Computed values

We ran DFT-r2SCAN on CsKZnSn in Amm2 and found that its lattice constant a is 6.768 Å, its lattice constant b is 11.55 Å and its lattice constant c is 8.276 Å.

We ran SCAN on GaIn3N3As in Pm and found that its density of states within about 0.4 eV of the Fermi level is 0.082 states/eV per atom.